Calculated properties

r2SCAN predicts that amorphous Ti42Si8N50 (without spin, neighbours within 0.45 Å of the summed covalent radii) (remark: a learned potential made the glass) has an average CN of Si around Ti of 0.81 and an average first-shell coordination of Ti by Ti of 8.75.